Calculated properties

HSE06 on r²SCAN geometries run on amorphous InGaZnO4 of low density (4.75 g/cm³), O atom (bonded to 1 In and 2 Zn; 3.47 Å from the defect) at an O vacancy holding two H (charge 0; as two H on metals; the missing O was bonded to 2 In, 1 Ga and 1 Zn; nearest metals In at 2.0 Å, Ga at 2.3 Å, In at 2.5 Å, Zn at 2.5 Å and Zn at 3.4 Å) (remark: such values missed their lab check; a learned potential made the glass) finished: quadrupole coupling C_Q of ¹⁷O = 6.18 MHz